Simulation summary

Formula  Case  Method  Remark  Result
vacuum-separated HfO2 (-101) slab containing 8 cation layers and constructed from the monoclinic structure (space group P21/c)  with 3 HF taken up on each face per 35 Å² cell  one-shot HSE06 on r2SCAN+rVV10 orbitals and geometries  not checked against measurements; sensitive to the arrangement of H; the k-mesh can miss a band edge  ionisation energy (mean of both faces) 8.79 eV; electron affinity (mean of both faces) 2.91 eV; calculated band gap (counting any surface states) 5.87 eV
free-standing (101) slab of polar orthorhombic (Pca21) ZrO2 with 8 cation layers  polar axis c, with 3 H2O taken up on each face per 37 Å² cell  one-shot HSE06 on r2SCAN+rVV10 orbitals and geometries  this method missed its lab check; it may have no barrier to the lower form; sensitive to the arrangement of H; only metastable; the k-mesh can miss a band edge  ionisation energy (from the bulk band edge, polarization's positive face) 5.88 eV; ionisation energy (from the bulk band edge, polarization's negative face) 8.37 eV